PBEsol predicts that substitutional Ga on the Sn site in Zr5AgSn3 (space group P6_3/mcm) (16.7% Ga doping) has a N(E) within ~0.4 eV of EF of 0.742 states/eV per atom. TASK gives ZrSn4Se10 (space group P-3m1) a calculated largest eigenvalue gap in the neighborhood of the Fermi level of 1.205 eV and a calculated occupied-unoccupied gap of 1.205 eV. optB88-vdW gives hexagonal tantalum diboride a N(E) within ~0.4 eV of EF of 0.342 states/eV per atom. r2SCAN gives Bi2SSe2(001) surface (space group Pnma) (thickness t = 11.2 Å) a calculated min. direct gap of 1.714 eV. r2SCAN gives a neutral Zn vacancy (site 1 of 2) in Ag12Zn3Al (space group P4/mmm) (32-atom cell) a mean outward relaxation of the nearest neighbours around the defect of -0.020 Å and a max. displacement of host atoms of 0.061 Å. HSE06 predicts that CeIrSb (space group Pnma) (remark: doubtful: it includes the strain energy of another functional's geometry) has a formation energy from the elements of -1.11 eV per atom. PBEsol predicts that a neutral Ti vacancy defect in a sheet of TiGeTe4 (36-atom simulation cell) has a calculated occupied-unoccupied gap of 0.000 eV. MS0 predicts that TiRuSi(100) surface (space group Pnma) (thickness t = 12.1 Å) (remark: doubtful: it includes the strain energy of another functional's geometry) has a surface formation energy of 2.90 J m-2.